First-principles data

Task: estimate the time-dependent LDA result for GaMo4S8 (F-43m).
Answer: main peak position of the TDDFT energy-loss function 22.9 eV